Calculated properties

formula; symmetry; method; result
BeMg2Se2Te; No. 156; HSE06; average volume per atom 25.0 Å³/atom
Y4HfRh5; No. 123; LAK; density of electronic states g(E) within roughly 0.2 eV on either side of the Fermi level 0.461 states/eV per atom
Ba2BiNbO6; No. 2; SevenNet-0 (machine-learned potential); minimum optical phonon frequency ω_min at the Γ point (imaginary modes negative) 36.62 cm-1
CaSnN2; No. 129; PBEsol; extinction coefficient at 193 nm 1.467